compound; space group; system; theory; remark; result
2H-WSe2 (space group P63/mmc) with Nb replacing 3.12% of the W atoms (5.0×10²⁰ cm⁻³); -; layered bulk crystal, periodic neutral dopants, pristine r2SCAN+rVV10 cell, no SOC; r2SCAN on r2SCAN+rVV10 geometries; the same calculation in HSE06 missed its lab check; "Drude effective mass for an equal density of holes in the rigid bands of the undoped host 0.885 m₀; unscreened free-carrier plasma energy from rigid emptying of the undoped host's valence bands to the same hole concentration 0.886 eV"
O_i defect in amorphous In-Ga-Zn oxide, cation ratio In:Ga:Zn = 10:1:1; -; site of a peroxide dumbbell at defect charge 0, one O lying 1.87 Å from Ga and 2.24 Å from In, its partner 2.21 and 2.30 Å from two In atoms; HSE06 (relaxed in HSE06); "a learned potential made the glass; not checked against measurements, and a related check on crystals missed; one site in one model"; effective correlation energy U -1.40 eV
BaPd2As2; I4/mmm, no. 139; DFT-r2SCAN optimised crystal structure; r²SCAN; -; average Fermi velocity 6.51 ×10⁵ m/s
one Li adatom on free-standing monolayer 1H-MoS2 with three vacant S columns around one ring; -; -; RPBE on r2SCAN+rVV10 geometries; the same calculation in r2SCAN+rVV10 missed its lab check; "binding energy at the global-minimum site with respect to the free atom, positive if bound 2.92 eV; saddle-point energy for permeation relative to the free atom -0.19 eV; energy at the global minimum site vs. adatom on the pristine sheet -1.51 eV; transition-state energy of through-layer migration, adatom on the pristine layer as reference 1.22 eV"
gaseous As(SH)3; -; name: tris(sulfanyl)arsine; ωB97X-D3(BJ); -; "energy of zero-point vibrations 0.805 eV; lowest normal-mode frequency (harmonic) 116 1/cm; max. harmonic vib. freq. 2740 1/cm"
gaseous [InMe2(NH2)]2; -; -; PBE0-D3(BJ); -; "interatomic distance between the central indium atom and the carbon atom of the ligand 2.158 Å; interatomic distance between the central indium atom and the nitrogen atom of the ligand 2.230 Å; q_IAO of the central In 0.99 e; Bader partial charge on the In centre 1.39 e; interatomic distance between the two central atoms 3.321 Å"
am-InGaZnO4; -; "Ga atom (bonded to 4 O; 3.25 Å from the defect) at an O vacancy holding one H (charge -1; as H on metal; the missing O was bonded to 1 In and 3 Zn; nearest metals Zn at 1.7 Å, Zn at 1.9 Å, Zn at 2.6 Å, In at 3.1 Å and Ga at 3.3 Å)"; HSE06 on r2SCAN geometries; "such values missed their lab check; a learned potential made the glass; metals trap two of the electrons, and in HSE06 such forms are almost never as stable as charge +1"; ⁷¹Ga quadrupolar coupling constant C_Q 30.4 MHz
first transition state for cleavage of the Si–Ge bond in the SiGe cluster model SiH2(OH)-Ge(GeH3)3 by HF2⁻ in aqueous solution; -; "3 further explicit waters, etchant at 1 mol/L, associative path; at this point: Si-F forms and 2 H transfers"; B3LYP-D4/C-PCM; -; "internuclear distance of the scissile Si–Ge bond to the leaving group 2.392 Å; absolute value of the imaginary frequency 243 1/cm; length of the forming Si–F bond 2.389 Å; angle between the forming bond and the leaving-group bond 81 degrees"
amorphous SiO2 with 4.1 OH per nm²; -; "reaction O-H* + MoO2Cl2 → O-MoO2Cl* + HCl at a full inhibitor layer of pivalic acid (bound by tBuCOOH + OH* → C5H9O2* + H2O; 2.8 per nm²), 1.45 nm² cell, gas at 10 Pa"; transition-state theory on HSE06-D3(BJ)//r2SCAN+rVV10; "not checked against measurements; one patch of a glass that a learned potential made; the slab has a lower form; with estimated vibrations"; "common logarithm of the net per-site reaction rate in s⁻¹ at 250 °C, competition from other reactions ignored -0.6; common logarithm of the net per-site reaction rate in s⁻¹ at 400 °C, competition from other reactions ignored -0.6; common logarithm of the net per-site reaction rate in s⁻¹ at 550 °C, competition from other reactions ignored -0.6"
product complex for the gas-phase ligand-exchange reaction MoF5 + AlCl3 → MoClF4 + AlCl2F; -; doublet state; ωB97X-D3(BJ) (ωB97X-V for some structures); -; entropy change from the isolated reactants at 298 K and 1 bar -184.3 J/(mol K)
cubic yttrium(III) oxide; Ia-3, no. 206; W dopant on an Y site (WY), at the 8a Wyckoff position with 6 O nearest neighbours, average distance 2.28 Å; r2SCAN with HSE06 band edges; -; highest stable charge state 3 e
alpha-Al2O3; R-3c; Hf on Al's site next to interstitial H, charge -2, C1 symmetry, atom: the defect's H, with 1 Al and 1 Hf as neighbours; r²SCAN; -; "Einstein frequency along the stiffest axis (all other atoms fixed) 1837 1/cm; Einstein wavenumber along the intermediate principal axis (all other atoms fixed) 1739 1/cm; single-atom vibrational frequency in the softest direction with all other atoms frozen 1077 1/cm"
unsupported 8-cation-layer (101) slab cleaved from ferroelectric o-Hf0.5Zr0.5O2 (Pca21); -; spontaneous polarization along c, Hf/Zr/Hf/Zr plane sequence, 1 H2O/37 Å² adsorbed on each face, 1 H⁺/37 Å² shifted from the + face to the − face; r2SCAN+rVV10; not checked against measurements; "effective co-ordination number of cation layer 7, counting inwards from the face with positive bound polarisation charge 6.9; effective co-ordination number of cation layer 8, counting inwards from the face with positive bound polarisation charge 5.7"
the gas-phase reaction Al(C2H5)2(EtCp) → Al(cyclo[C(CH2CH2)CHCHCHCH])(C2H5) + C2H6; -; -; PBE0-D3(BJ); -; "imaginary frequency of the transition state (magnitude) 1452 1/cm; carbon-hydrogen distance in the activated complex (bond being broken) 1.525 Å; aluminum-carbon distance in the activated complex (bond being broken) 2.182 Å; r(C···H) of the newly forming bond in the transition structure 1.434 Å"
(2×1)-reconstructed Si0.5Ge0.5(100) surface with each dimer atom terminated by one hydrogen atom; -; etch step (*Ge)2(*GeH)SiF + HF(g) → (*Ge)(*GeH)SiF2 + *GeH (HF breaking the Si-Ge back bond), attack on the 2.39 Å bond of the Si with pre-reaction bonds to F (1.61 Å) and Ge (2.38, 2.39, 2.45 Å), in a cell of 1.22 nm²; transition-state theory on r2SCAN+rVV10; "this method missed its lab check on barriers; one random arrangement of the alloy"; "log10 of the reaction rate per free site in s⁻¹ from the gas phase at 1 Torr and 25 °C -14.5; log10 of the reaction rate per free site in s⁻¹ from the gas phase at 1 Torr and 250 °C -7.0; log10 of the reaction rate per free site in s⁻¹ from the gas phase at 1 Torr and 600 °C -2.9; log10 k (k in s⁻¹, reaction from the adsorbed state, 25 °C) -10.9; log10 k (k in s⁻¹, reaction from the adsorbed state, 250 °C) -1.0; log10 k (k in s⁻¹, reaction from the adsorbed state, 600 °C) 4.2"
non-crystalline In–Ga–Zn oxide with [In]:[Ga]:[Zn] = 1:3:2; -; "In atom (with a share of the trapped electrons; neighbours O at 2.06, 2.17, 2.24 and 2.43 Å; nearest metal Ga at 2.57 Å; 4.96 Å from the defect) at an O vacancy holding one H (charge -1; as H on metal; the missing O was bonded to 2 Ga and 1 Zn; nearest metals Zn at 1.9 Å, Ga at 2.0 Å, Ga at 2.7 Å, Ga at 3.2 Å and In at 3.4 Å)"; LAK ΔSCF on r2SCAN geometries; "not checked against measurements; a learned potential made the glass; metals trap two of the electrons, and in HSE06 such forms are almost never as stable as charge +1; without the cell's charged background, about 0.2 eV higher per unit of positive charge"; ΔE_B(In 3d) with respect to the pristine-film In average -0.50 eV
unsupported (011) nanosheet comprising 8 cationic layers of antipolar Pbca-ZrO2; -; Miller indices referred to a 10.1 × 5.3 × 5.1 Å cell, 3 H2O adsorbed per 74 Å² surface cell on each side; r2SCAN+rVV10; "not checked against measurements; sensitive to the arrangement of H"; "mean bond length in cation plane 1 from the higher-E_vac surface 2.104 Å; mean bond length in cation plane 2 from the higher-E_vac surface 2.151 Å; mean bond length in cation plane 3 from the higher-E_vac surface 2.149 Å; mean bond length in cation plane 4 from the higher-E_vac surface 2.151 Å; mean bond length in cation plane 5 from the higher-E_vac surface 2.151 Å; mean bond length in cation plane 6 from the higher-E_vac surface 2.149 Å"
an isolated pair of neutral Na and Sc atoms; -; lowest electronic state found, relative to the separate atoms; scalar-relativistic LDA; not checked against measurements; "potential energy of interaction with the atoms 1.5 Å apart 7.977 eV; potential energy of interaction with the atoms 1.6 Å apart 5.348 eV; potential energy of interaction with the atoms 1.8 Å apart 2.458 eV; potential energy of interaction with the atoms 2 Å apart 1.061 eV; potential energy of interaction with the atoms 2.2 Å apart 0.288 eV; potential energy of interaction with the atoms 2.4 Å apart -0.156 eV"
a free-standing (001) film of 10 cation layers cut from rutile (P42/mnm) TiO2; -; 2×2 cell, with 2 H2O taken up on each face per 84 Å² cell; r2SCAN+rVV10; not checked against measurements; "interlayer spacing between cation layers 1 and 2 (numbered from the surface, averaged over both faces) 1.220 Å; interlayer spacing between cation layers 2 and 3 (numbered from the surface, averaged over both faces) 1.695 Å; interlayer spacing between cation layers 3 and 4 (numbered from the surface, averaged over both faces) 1.331 Å; interlayer spacing between cation layers 4 and 5 (numbered from the surface, averaged over both faces) 1.614 Å; interlayer spacing between cation layers 5 and 6 (numbered from the surface, averaged over both faces) 1.355 Å"
hexafluoroacetylacetone (enol) adsorbed on amorphous HfO2 with 6.7 OH per nm²; -; coverage 0.84 per nm², reacted: split into C5HO2F6 (on Hf) and H (on O), 1 O-H bond opened; RPBE-D3//r2SCAN+rVV10; "not checked against measurements; one small patch, and a learned potential made the glass; other products may be lower"; energy of reactive adsorption from the gas phase, negative for exothermic adsorption -1.32 eV
w-GaN:Y with Y at 16.7% of cation sites; -; (0001) monodomain film, in-plane biaxial strain +2%, a single quasi-random Ga40Y8N48 configuration; r²SCAN; not checked against measurements; "stiffness matrix element C11 263 GPa; stiffness matrix element C12 109 GPa; stiffness matrix element C13 101 GPa; stiffness matrix element C33 255 GPa; stiffness matrix element C44 84 GPa"
TiN(001)/amorphous HfO2/TiN(001) with an excess of 5.2 O atoms nm⁻²; -; "added Cl atom (bonded to 1 Ti at 2.43 Å and 1 Hf at 2.64 Å with an angle of 119°; 2.3 Å into the amorphous HfO2 from the electrode's outer plane) at interstitial Cl (2.3 Å into the amorphous HfO2 from the electrode's outer plane) in a stack"; r²SCAN; "one small model of the interface; the stack has a lower, rebuilt form; includes a wider rearrangement of the stack"; "Bader charge on Cl in the ground state -0.69 e; number of screening electrons drawn onto the core-hole atom in states within roughly 1 eV of the Fermi energy -0.01"
Br-covered Mo(110) (0.9 Br atoms per nm² on the terrace); -; etch step *MoBr2 + *Br → MoBr3(g) (the Mo is an adatom, and takes Br from the terrace), surface unit cell of 1.12 nm²; rev-vdW-DF2//r2SCAN+rVV10; "not checked against measurements; other bonds change too; the open-shell product is less sure"; "net reaction energy after product desorption 6.49 eV; desorption energy (E_des) of the gas-phase product 5.95 eV"
alpha-tungsten monoboride; -; DFT-r2SCAN optimised crystal structure; PBEsol + Boltzmann transport with a constant relaxation time; the same calculation in r2SCAN missed its lab check on Hall coefficients for a constant mean free path; "ordinary Hall coefficient R_0 at 295 K in a weak field parallel to a (negative for electron-like carriers) -1.27 ×10⁻¹⁰ m³/C; ordinary part of the weak-field Hall coefficient at 295 K for H//c (R_H < 0 if electron-like) -0.491 ×10⁻¹⁰ m³/C; direction-averaged ordinary low-field Hall coefficient R_H at 295 K (negative for electrons) -1.01 ×10⁻¹⁰ m³/C"
electron-induced dipolar dissociation of gaseous SeI4 into I⁻ and SeI3⁺; -; -; B2GP-PLYP-D3(BJ)//ωB97X-D3(BJ); not checked against measurements; thermochemical threshold E_th(0 K) 5.31 eV
polar orthorhombic (Pca21) Hf0.5Zr0.5O2 with Ce on 6.25% of the cation sites; -; clamped to the polar phase's (111) plane at -1% biaxial strain, in its own lowest orientation, one quasi-random Hf15Zr15Ce2O64 cell; HSE06 on r2SCAN+rVV10 geometries; not checked against measurements; theoretical energy gap (counting any defect levels) 4.0 eV
Ni single atom on defective free-standing 1H-WSe2 monolayer with a four-atom vacancy (1 W + 3 neighbouring Se) cut from the upper side; -; -; r2SCAN+rVV10; "not checked against measurements; the atom falls into the opening, which then holds it; leaving the opening costs more"; "penetration barrier from above, relative to the landing site 0.00 eV; through-layer migration barrier for an atom landing on the lower face, relative to its landing site 0.00 eV"
isolated Ru atom on Cl–Si(111) with one Cl bonded to every outermost Si atom; -; -; HSE06//r2SCAN+rVV10; "the same calculation in r2SCAN+rVV10 missed its lab check on barriers; the adatom is metastable, as it's lower once it enters or rearranges the surface; it may sink or react before it hops; it lies within the top layers, so is no ordinary adatom; may depend on the cell and k-mesh; assumes that the spin changes freely along the path"; ΔE_hop, easy direction 0.627 eV
3C-carborundum; F-43m, no. 216; Te dopant on a C site (TeC), q = +1, 1 unpaired spin, defect density 1e20 cm⁻³, without phonon-carrier scattering; r2SCAN + T-matrix and Boltzmann transport; "this method missed its lab check on dopants that give free carriers; the defect's scattering is probably a little low; leaves out scattering by the defect's spin or reorientation"; "mode-averaged phonon-defect scattering rate at ν = 2 THz 2.1 ns⁻¹; mode-averaged phonon-defect scattering rate at ν = 3 THz 37 ns⁻¹; mode-averaged phonon-defect scattering rate at ν = 4 THz 800 ns⁻¹; mode-averaged phonon-defect scattering rate at ν = 6 THz 71 ns⁻¹; mode-averaged phonon-defect scattering rate at ν = 8 THz 100 ns⁻¹; mode-averaged phonon-defect scattering rate at ν = 12 THz 110 ns⁻¹"
copper (Cu); Fm-3m, no. 225; interstitial-substitutional N-S pair (S on the Cu site), 108-site supercell, pair distance 3.36 Å, no shared host neighbors, N coordinated to 6 Cu; PBEsol on rescaled r2SCAN geometries; not checked against measurements; E_b (positive if bound) 0.136 eV
amorphous SiOCN (hydrogen content 11 at.%, cell composition Si40O40N18C10H14); -; one triplet O2 molecule, at one cell's bottleneck, in a ring of 8 Si, 1 C, 2 N and 5 O atoms, centred 2.12 Å from the nearest atom of the undisturbed glass, closest contact O to H 2.27 Å; transition-state theory on r2SCAN+rVV10; "not checked against measurements; the glass is a bond-switching model; the search can miss sites where the gas takes an electron or reacts; uncertain by an order of magnitude or more; a real film may be far more permeable"; "log10 P at 25 °C for that cell (dilute-gas permeability P in mol/(m·s·Pa)) -17.6; log10 P at 200 °C for that cell (dilute-gas permeability P in mol/(m·s·Pa)) -16.6; log10 P at 400 °C for that cell (dilute-gas permeability P in mol/(m·s·Pa)) -16.1"
gaseous GaCl2Br; -; name: bromodichlorogallium; CCSD(T)//ωB97X-D3(BJ); -; first vertical ionization energy 11.34 eV